According to DFT (r2SCAN), AsLaNNi (P4/nmm) has an energy above the convex hull of competing phases of -28 meV atom⁻¹ and a total density of states (TDOS) at EF of 0.33 per eV per atom.

At the r2SCAN, of the electrons alone level, AgS2Sc (R-3m) shows a refr. index of 2.817 and a birefringence of 0.131.

According to r2SCAN+rVV10, ScI3 (R-3) has an electron density-of-states effective mass of 8.35 mₑ, a smallest principal value of the conduction-band effective mass tensor of 2.22 mₑ, a maximum directional electron effective mass of 7.04 mₑ, a vertical energy gap from the conduction band edge to the next band up of 0.09 eV, a density of states effective mass of holes mdh of 2.62 mₑ and a mh* along the lightest direction of 0.72 mₑ.

According to DFT-PBEsol, AlBaPd (P4/nmm) has a magnetization M of 0.00 μB/atom.

According to r2SCAN+rVV10, ClCsI (I4/mmm) has a low-frequency dielectric constant of 7.6.

According to DFT (r2SCAN), N2NaV (P4/nmm) has an E_f of -0.91 eV atom⁻¹.

According to DFT (r2SCAN), Li6N4W (P42/nmc) has an electronic contribution to the dielectric constant from r2SCAN of 4.46.

At the DFT (r2SCAN) level, BaPtCd2 (Cmcm) shows an E_f of -0.60 eV atom⁻¹.

According to DFT (r2SCAN), C2LuNi (Amm2) has a shear modulus μ of 109.4 GPa and a modulus of elasticity in tension of 272 GPa.

At the vdW-DF-cx level, HgI4Zn (I-4) shows a magnetization M of 0.00 μB/atom.

At the hybrid DFT (HSE06) level, AuAlGeSe4 (I-4) shows a theoretical Eg of 1.86 eV.

At the hybrid DFT (HSE06) level, SnGeF4 (C2) shows a theoretical direct gap Eg^dir of 4.69 eV.

According to r2SCAN+rVV10, BaBiCd (P-6m2) (remark: the magnetic order is undecided) has a magnetization M of 0.15 μB/atom.

According to hybrid DFT (HSE06), Al4Co3Na7O14 (C2/m) has a theoretical Eg of 4.53 eV.

At the r2SCAN+rVV10 level, P2Ra2S6 (R-3m) shows a theoretical density of 4.56 g/cm^3, an energy above the convex hull of competing phases of -53 meV atom⁻¹ and a cohesive energy Ec of 4.25 eV atom⁻¹.

At the RPBE level, SbTa3 (Pm-3n) (compare: elements) shows a bandgap computed using the RPBE functional of 0.00 eV. Experimentally, SbTa3 (Pm-3n) has a band gap of 0 eV (A15, a metal, no gap).